DFT results

## Ti$_2$Si$_5$C$_7$ in R3m, point defect N$_{\mathrm{C}}$ (site 6 of 7), dopant: N, 14.3%
DFT-HSE06 results
calculated energy of the lowest unoccupied state relative to the highest occupied state: 0.000 eV

## SrCu$_3$O$_4$ in P4/mmm, neutral point defect Sr$_{\mathrm{i}}$, cell size N$_{atoms}$ = 32
DFT-PBEsol results
maximum change in position of a host atom: 0.954 Å

## Nb$_3$Te$_2$ in I4/mmm
sX-LDA results
N(E) within ~0.4 eV of E$_F$: 0.471 states/eV per atom

## calcium tin oxide (100) in Pnma, 11.4 Å slab
DFT (LDA) results
remark: doubtful: it includes the strain energy of another functional's geometry
γ$_{surf}$: 1.6 J/m^2

## HfTe$_4$ in P4/mcc
PET-OMat-S (machine-learned potential) results
bulk modulus B$_0$: 23 GPa

## Ag4TeO4S in P213, Mn substituting for Ag (6-fold site), 1 in 16
DFT-r2SCAN results
ΔE$_{sub}$: -0.7 eV

## KLiTlSb (11$\bar{2}$0) in R3m, 7.1 Å slab
DFT-PBEsol results
CBM depth below vacuum: 3.2 eV

## TaAuAl in P4/nmm
DFT-HSE06 results
remark: doubtful: it includes the strain energy of another functional's geometry
formation energy: -0.3 eV per atom

## Ti$_2$VN$_3$ (010) in P2$_1$/m, 4.4 Å slab
DFT-PBEsol results
N(E) within ~0.2 eV of E$_F$: 0.660 states/eV per atom

## Ba$_2$LaFe$_3$O$_9$ in P$\bar{3}$m1, neutral point defect La$_{\mathrm{Ba}}$, cell size N$_{atoms}$ = 45
vdW-DF-C09 results
N(E) within ~0.4 eV of E$_F$: 0.366 states/eV per atom
degree of spin polarisation around E$_F$: -45.34 %
net magnetic moment of the simulation cell (spin only): 31.07 Bohr magnetons
largest local spin magnetic moment μ$_{spin}$: 2.980 Bohr magnetons

## Zr$_6$AlAs$_2$ (10$\bar{1}$0) in P$\bar{6}$2m, 19.0 Å slab
HISS results
electron work function: 3.3 eV

## La$_2$Cu$_2$Ga (101) in P4/mbm, 7.0 Å slab
DFT-r2SCAN results
electron work function: 2.8 eV